DFT results

rev-vdW-DF2 run on α-cristobalite SiO2(101) with 4.9 single silanols per nm², band of the O-H stretch of OH bonded to La and Si (one mode per cell) at the reacting site before the step La-O-H* + HfCl4 → La-O-HfCl3* + HCl (earlier: LaCp3 binds at O-H and loses Cp as CpH, then H2O replaces the grafted group's Cp with OH, releasing CpH (twice)), 1.6 nm² cell (remark: other bonds also changed, which the equation doesn't show) finished: average length of the stretching bonds = 0.976 Å